| formula | system | theory | density of states within about 0.2 eV of the Fermi level [states/eV per atom] |
|---|---|---|---|
| CaTe3Y2 | (010) slab, about 9 Å thick | rMS-RPBEl | 0.457 |